Calculated properties

B3LYP-D4/C-PCM with no outer waters predicts that aqueous-phase [ZrCl(OH)<sub>3</sub>(H<sub>2</sub>O)<sub>2</sub>] (distorted coordination octahedron, total spin 0) has a length of the Zr–Cl bond of 2.560 Å, a shortest bond distance r(Zr–OH) of 1.985 Å, a maximum Zr–O bond length to a hydroxide ligand of 2.004 Å and a Zr–OH₂ distance of 2.350 Å.
B3LYP-D4/C-PCM with no outer waters predicts that [ZrCl(OH)<sub>4</sub>(H<sub>2</sub>O)]- in aqueous media (distorted coordination octahedron, total spin 0) has a length of the Zr–Cl bond of 2.668 Å, a shortest bond distance r(Zr–OH) of 2.020 Å, a maximum Zr–O bond length to a hydroxide ligand of 2.057 Å and a Zr–OH₂ distance of 2.400 Å.
B3LYP-D4/C-PCM with no outer waters predicts that [ZrCl<sub>6</sub>]2− in water (octahedrally coordinated, singlet spin state) has a length of the Zr–Cl bond of 2.502 Å.